{"formula": "Mg₃CdTe₄", "sg": "P-43m, cubic", "case": "Bi replacing Te, an ordered alloy", "xc": "DD-RSH-CAM", "shortest Bi–Mg bond length, q = 0 [Å]": 2.83, "Bi off-site displacement, q = 0 [Å]": 0.18, "shortest Bi–Mg bond length, q = -1 [Å]": 2.75, "Bi off-site displacement, q = -1 [Å]": 0.12}